Computed values

| Compound | Space group | Method | Remark | Result | experimental value |
|---|---|---|---|---|---|
| SmTaO4 | C2/c | hybrid DFT (HSE06) | 4f levels left out | calculated bandgap 5.68 eV | optical gap = 3.68 eV (diffuse reflectance) |
| Ga₂GeO₅ | Pnnm, #58 | DFT (r2SCAN) | - | hole polaron level above the VBM 2.16 eV; hole self-trapping energy 0.93 eV | - |